r2SCAN + spin-orbit coupling gives n-type carriers in Na2HPO4·H2O (space group P-1) a S at carrier concentration 1e+18 cm⁻³ and T = 300 K of -406 μV K⁻¹, a S at carrier concentration 1e+19 cm⁻³ and T = 300 K of -215 μV K⁻¹ and a S at carrier concentration 1e+20 cm⁻³ and T = 300 K of -69 μV K⁻¹.
DFT (r2SCAN) gives Ca10P6O24S (space group P-3) a per-axis rms displacement of Ca atoms from equilibrium at 0 K of 0.050 Å, a per-axis rms displacement of P atoms from equilibrium at 0 K of 0.041 Å, a per-axis rms displacement of O atoms from equilibrium at 0 K of 0.061 Å and a per-axis rms displacement of S atoms from equilibrium at 0 K of 0.054 Å.